With r2SCAN, we obtain for CoNi [P4/nmm, No. 129] an elastic constant (C11) of 404 GPa, an elastic constant (C12) of 90.6 GPa, an elastic constant (C13) of 171 GPa, an elastic constant (C33) of 312 GPa, an elastic constant (C44) of 154 GPa and an elastic constant (C66) of 59.4 GPa.
With r2SCAN, we obtain for BaPdCuGe$_{2}$ [I$\bar{4}$m2, No. 119] a formation energy of -0.50 eV/atom.
Calculations on GdRuSi [P4/nmm] with r2SCAN (remark: metallic, and in good metals electrons carry most of the heat) yield a bulk over shear modulus of 1.66, a longitudinal sound speed of 4.72 km/s, a transverse sound speed of 2.72 km/s, a mean sound speed of 3.02 km/s, a Debye temperature of 334 K and a minimum lattice thermal conductivity of 0.78 W/(m K).
Calculations on Sc$_{3}$FeAl$_{3}$Sn$_{2}$ [P$\bar{6}$2m, No. 189] with r2SCAN yield a field gradient Vzz (Al) of -2.75 ×10²¹ V/m², a field gradient's asymmetry (Al) of 0.04, a quadrupole coupling size (Al) of 9.75 MHz, a highest NQR line (Al) of 2.92 MHz, a field gradient Vzz (Sn) of -8.15 ×10²¹ V/m² and a field gradient's asymmetry (Sn) of 0.00.
With r2SCAN+rVV10, we obtain for C11H6F5NO2 [P-1] an electron density of states mass of 3.7 m_e, an effective density of conduction states at 300 K of 1.8e+20 per cm³, a distance to the next conduction band of 0.23 eV, a hole mass of 6.0 m_e, a hole density of states mass of 6.4 m_e and an effective density of valence states at 300 K of 4.1e+20 per cm³.
With r2SCAN, we obtain for Fr2KAm2Si4O14 [Cmmm] a volume of 16.2 Å³/atom.
With r2SCAN, we obtain for Mg$_{12}$ZnIn$_{3}$ [P4/mmm, No. 123] a states at the Fermi level per eV per atom of its element (Zn 3d) of 0.005, a states at the Fermi level per eV per atom of its element (In 5s) of 0.055 and a states at the Fermi level per eV per atom of its element (In 5p) of 0.60.
Calculations on RuRh4Pt4 [I4/mmm] with r2SCAN yield a nearest neighbours (Rh–Rh) of 2.65 Å, a nearest neighbours (Ru–Pt) of 2.69 Å and a nearest neighbours (Ru–Rh) of 2.69 Å.
Calculations on Ag$_{2}$Zn [I4/mmm, No. 139] with r2SCAN yield a reflectance (450 nm) of 63 %, a reflectance (550 nm) of 92 %, a reflectance (633 nm) of 95 % and a reflectance (650 nm) of 95 %.
Calculations on CsTaB2O6 [Pmn21] with r2SCAN yield an elastic constant (C44) of 6.0 GPa, an elastic constant (C55) of 97.2 GPa and an elastic constant (C66) of 11.1 GPa.
Calculations on NaBaNdSi3O9 [P212121] with r2SCAN yield a quadrupole coupling size (Ba) of 46.4 MHz and a highest NQR line (Ba) of 25.0 MHz.
Calculations on Cu2CdGeTe2S2 [Fmm2] with r2SCAN yield a band centre from the valence band top (filled shells, S 3p) of -4.21 eV.